compound; symmetry; theory; formation energy [eV per atom]
Mg2PbN; P63/mmc; r2SCAN; -0.6
B₂GeNi₅O₁₀; Pmc2₁; r2SCAN+U; -1.7
Cu₃S₂Te₂V; Cmm2; r2SCAN+rVV10; -0.5
GdNpTe4; P4mm; r2SCAN; -1.3
CoRu₈; I4/mmm; r2SCAN; 0.2
O₆RaSrTi₂; I4mm; r2SCAN; -3.3
F₆MnZn; R-3; r2SCAN; -2.7
S₃Tm₄; R-3m; r2SCAN+D4; -1.9
C₂NTb₄; C2/m; r2SCAN; -0.8
GeNdSc; I4/mmm; r2SCAN+rVV10; -0.9
InAlTe2; I4/mcm; HSE06; -0.5
Zr3In; P4/mmm; r2SCAN+rVV10; -0.2
Ag₃AuS₂; R-3m; r2SCAN; -0.1
VWNi6; P4/mmm; r2SCAN; -0.1
CuGe₄Hf₂; Cmcm; r2SCAN; -0.4
Hg₂O₄Pb; Pbam; HSE06; -0.4
CsP₃Zn₄; P4/mmm; r2SCAN+rVV10; -0.4
Zr3NiO; Cmcm; r2SCAN; -1.4
La₃RbTe₄; P6₃/mmc; r2SCAN+rVV10; -1.8
Cd₂Hg₂MgTe₅; Cm; r2SCAN; -0.5
La₄PbTe₃; I4/mmm; r2SCAN; -1.6
SmOF; R-3m; r2SCAN; -4.2
Nb4GaB; P4/mcc; r2SCAN; -0.5
Fe₅Pd; P4/mmm; r2SCAN; 0.0